DFT results

With PBE0-D3(BJ)/SMD//B3LYP-D4, we obtain for the aqueous cleavage of the Ge-Si bond of Ge(OSiH3)(SiH3)2-SiH3 (a cluster model of SiGe under its native oxide) by F⁻ (3 further explicit waters, etchant at 1 mol/L, associative path) (remark: this method missed its lab check; no saddle was found, so a constrained structure stands in for it) a G(TS1) − G(separated reactants) for Ge–F formation at 25 °C of 56.5 kJ mol⁻¹.

With DD-PBE0 on HSE06 geometries, we obtain for a substitutional molybdenum atom in Si-I (charge -1, spin 1/2, about D2d symmetry, nucleus: Mo with 4 Si at 2.41 Å, part of the defect and with the most spin) a Voronoi spin population of the atom of 0.938 electrons.

Calculations on amorphous LaAlO3 with one added Al atom (charge +1, mean over cells) with DFT-r2SCAN (remark: a learned potential made the glass) yield a M_tot (initial state of migration) of 0 Bohr magnetons, a nearest-neighbor distance of Al in the initial state of migration of 1.75 Å and a deformation energy of the glass, initial site of the hop of 6.10 eV.

With r²SCAN+rVV10, we obtain for the reaction [CH3S]* + MoO2Cl2 → Cl* + [CH3S]MoO2Cl at a full inhibitor layer of methanethiol (bound by MeSH + OH* → CH3S* + H2O; 4.5 per nm²), less one molecule per cell, on OH-terminated amorphous Al2O3 (7.2 OH nm⁻²) (1.11 nm² cell) (remark: not checked against measurements; one patch of a glass that a learned potential made; the slab has a lower form) a saddle-point energy relative to the isolated reactants of -0.39 eV, an activation energy from the adsorbed state of 0.98 eV, a reaction energy before product desorption, relative to the separated reactants of -1.14 eV and an overall energy change of reaction from isolated reactants to isolated products of -0.33 eV.

Calculations on a carbon atom occupying an oxygen lattice site in monoclinic ZrO2 (charge +1, spin 1/2, on the O site with 3 Zr at a mean 2.09 Å, about C1 symmetry, nucleus: C with 1 O at 1.38 Å and 3 Zr at 2.28 to 2.50 Å, part of the defect and with the most spin) with r²SCAN on HSE06 geometries (remark: this charge is never the stable one; in a test radical the isotropic part was over 25% off the all-electron value) yield a carbon-13 contact hyperfine coupling of 116 MHz and a ¹³C anisotropic hyperfine parameter b (A∥ = a + 2b) of 60.3 MHz.

With r²SCAN molecular dynamics, we obtain for one impact of a neutral 4 eV Xe atom on bare Pt(111) slab (incident at 45° from the normal, on a line that passes 0.88 Å from Pt at the top and 1.29 Å from Pt at the top, slab at 0 K) (remark: one trajectory, not a mean) a deepest penetration of the xenon projectile beneath the uppermost slab atom (negative if it stays above that atom) of -1.98 Å, a distance of closest approach between the projectile and any Pt atom of 2.29 Å and a highest recoil energy among the slab's platinum atoms of 0.80 eV.

Calculations on the initial uptake of MoCl5 after the inhibitor pyridine (100 Pa; a full layer wherever it stays) on clean Mo(110) vs. a-Si3N4 bearing 4.3 NH2/nm² and 4.3 NH/nm² (precursor at 10 Pa) with transition-state theory on rev-vdW-DF2//r²SCAN+rVV10 (no better than guessing on published processes) (remark: this method missed its lab check on sticking probabilities; first steps on ideal surfaces, not a film's selectivity; one patch of a glass that a learned potential made; the limits are for a further step that takes 1 s or no time; the slab has a lower form; this approach missed its lab check on selectivity; uptake on Mo(110) may be too high; uptake on Si3N4 may be too high) yield a lower bound on the uptake rate on Mo(110) relative to that on Si3N4 at 400 °C, as log10 of -6.0, a lower bound on the uptake rate on Mo(110) relative to that on Si3N4 at 550 °C, as log10 of -8.3, an upper limit of log10(R_Mo(110)/R_Si3N4) for uptake at 400 °C of 0.5 and an upper limit of log10(R_Mo(110)/R_Si3N4) for uptake at 550 °C of 1.4.

Calculations on (dimethylamino)trimethylsilane adsorbed on SiO2(101) in the α-cristobalite phase functionalized with Si-H groups at 4.9 nm⁻² (1.63 nm² cell) with transition-state theory on ωB97M-V//r²SCAN+rVV10 (remark: not checked against measurements) yield a log10 k_des (k_des in s⁻¹) for desorption of the intact molecule at 150 °C of 12.4.

With RPBE//rev-vdW-DF2, we obtain for the reaction MoOCl4* + SiH3* → MoOCl3* + SiH3Cl* on Si-terminated hexagonal MoSi2(10-11) (remark: this method puts whole depositions too far uphill) a ΔEr (each adsorbed species calculated separately) of -0.17 eV.

Calculations on hydrogen in an interstitial position complexed with a nitrogen atom occupying a sulfur lattice site in 2H-MoS2 in P63/mmc (2H polytype, at the measured lattice, charge 0, C3v symmetry, local vibrational mode: the 3rd highest of 5) with DFT-r2SCAN yield a mode kinetic energy fraction on the defect N of 0.81, a mode kinetic energy fraction on the defect H of 0.06, a fraction of the mode's kinetic energy on a Mo atom 2.09 Å from the defect's N atom (largest fraction among 3 such atoms) of 0.03, a fraction of the mode's kinetic energy on a Mo atom 2.09 Å from the defect's N atom (2nd largest fraction among 3 such atoms) of 0.03, a 3rd highest kinetic energy distribution (KED) fraction among the 3 molybdenum atoms 2.09 Å from the defect's nitrogen of 0.03 and an angle between the c axis and the displacement of the defect N atom of 0 °.

Calculations on a Si atom (bonded to 3 O at 1.61 to 1.66 Å and 1 Si at 2.51 Å; 1.2 Å from the defect's centre; 2.4 Å into the amorphous SiO2 from the Si/SiO2 interface at the channel's upper face) at an O vacancy (charge 0; 2.2 Å into the amorphous SiO2 from the Si/SiO2 interface at the channel's upper face) in a stack of HfO2/SiO2 on Si(001) with r²SCAN ΔSCF on HSE06 geometries (remark: atoms' shifts narrowly missed their lab check; one small model of the interface; the frozen core made Si's shifts 12% too large in test molecules; includes this model's interface dipole) yield a Si 2p BE shift (zero at the mean line inside defect-free Si) of 3.10 eV.

With rev-vdW-DF2//r²SCAN+rVV10, we obtain for the reaction [C4H7O]* + Ru(tmm)(CO)3 → [C4H7O]Ru(tmm)(CO)2* + CO (Ru(tmm)(CO)3 = tricarbonyl(trimethylenemethane)ruthenium) at a full inhibitor layer of butanal (bound by butanal → C4H7O* + ½ H2; 5.6 per nm²), less one molecule per cell, on clean TiN (100) facet (1.78 nm² cell) (remark: not checked against measurements; from a constrained structure, not a true saddle) a saddle-point energy relative to the isolated reactants of 2.11 eV and an activation energy from the adsorbed state of 2.43 eV.

Calculations on the gas-phase reaction Al(MeCp)(CH3)2 → AlH(CH3)2 + cyclo[C(CH2)CHCHCHCH] with CCSD(T)//PBE0-D3(BJ) (remark: the same calculation in ωB97M-V missed its lab check on main-group barriers; the saddle lies below the separated products; a bond opens before this saddle, over an unknown barrier) yield a ΔH‡_298 (single step) of 180.3 kJ mol⁻¹.

Calculations on the formation of the C2H4⁺/GaBr3⁻ ion pair in electron collisions with free GaBr3(C2H4) molecules with ωB97M-V//ωB97X-D3(BJ) (remark: not checked against measurements) yield a 0 K thermochemical threshold energy of 8.61 eV.

Calculations on gaseous TaCl2(OEt)⁻ (doublet, anion of: dichloro(ethoxo)tantalum) with ωB97X-D3(BJ) yield a zero-point energy correction of 1.956 eV.

Calculations on Sr-Ge co-doped wurtzite AlN with 4.17% Sr and 4.17% Ge on the cation sites (stress-free, one quasi-random Al44Sr2Ge2N48 cell, single domain) with DFT-PBEsol (remark: not checked against measurements) yield a C11 of 343 GPa, a C12 of 130 GPa, a C13 of 106 GPa, a C33 of 330 GPa and a C44 of 100 GPa.

Calculations on the shifted antiphase boundary on (110) in InP in F-43m (after sliding sideways from the ideal structure) with DFT-r2SCAN (remark: not checked against measurements) yield a planar fault energy of 585 mJ/m².

With r²SCAN with HSE06 band edges, we obtain for a germanium atom occupying an arsenic lattice site in zinc blende GaAs (remark: this method missed its lab check) a highest stable defect charge state of 0.00 e and a lowest stable charge state of -1 e.

With rev-vdW-DF2//r²SCAN+rVV10, we obtain for MeOH adsorbed on fluorinated bixbyite In2O3(111), with 3.4 bridging F per nm² (coverage 0.56 per nm², intact) (remark: not checked against measurements) an Ead (negative values indicate attraction to the surface) of -1.15 eV.

With PBE0-D3(BJ)/SMD//B3LYP-D4, we obtain for HF attack on a Si(NH2)3-NHCH3 cluster representing SiCN with Si–N bond rupture in aqueous medium (3 further explicit waters, etchant at 1 mol/L, associative path) (remark: this method missed its lab check; ωB97M-V's Si-N barriers are far below those from measured etch rates) a Δ‡G at 25 °C (greatest increase from the reactants or any preceding local minimum) of 26.2 kJ mol⁻¹ and a log10 k (Eyring, per bond, k in s⁻¹, 25 °C, 1 M etchant) of 8.2.

Calculations on H2O adsorbed on a full inhibitor layer of hexafluoroacetylacetone (enol) (bound by Hhfac + OH* → C5HO2F6* + H2O; 2.5 per nm²) on amorphous HfO2 with 6.7 OH per nm² (1.19 nm² cell) with r²SCAN+rVV10 (remark: this method missed its lab check on layers' densities and losses; one patch of a glass that a learned potential made) yield a molecular E_ads, negative for exothermic adsorption of -0.91 eV.

Calculations on F on N's site next to F on N's site in wurtzite GaN in P63mc (charge +2, atom: F with 3 Ga at 2.03 to 2.11 Å, 1 N at 2.51 Å and 1 F at 2.53 Å, part of the defect) with DFT-r2SCAN yield a ground-state partial charge on fluorine from Bader analysis of -0.83 e.

With r²SCAN+rVV10, we obtain for a wurtzite Al0.67Sc0.33N(0001) capacitor with short-circuited Mo(110) electrodes (8 cation planes thick, ordered alloy with zigzag chains of the rarer cation, bcc Mo strained to fit the film, abrupt single-domain model, with 2/3 N added for each outermost cation at its top interface, polarized toward the top interface, planes counted from the interface that the polarization points away from) (remark: not checked against measurements) an out-of-plane component of the cation–anion relative polar displacement for cation layer 1 of 0.55 Å, an out-of-plane component of the cation–anion relative polar displacement for cation layer 2 of 0.52 Å, an out-of-plane component of the cation–anion relative polar displacement for cation layer 3 of 0.52 Å, an out-of-plane component of the cation–anion relative polar displacement for cation layer 4 of 0.53 Å, an out-of-plane component of the cation–anion relative polar displacement for cation layer 5 of 0.53 Å and an out-of-plane component of the cation–anion relative polar displacement for cation layer 6 of 0.52 Å.

Calculations on the reaction MoF6* → MoF5* + F* on Si-terminated Mo3Si(110) with r²SCAN+rVV10//rev-vdW-DF2 (remark: this method puts whole depositions too far uphill) yield a ΔEr (each adsorbed species calculated separately) of -1.10 eV.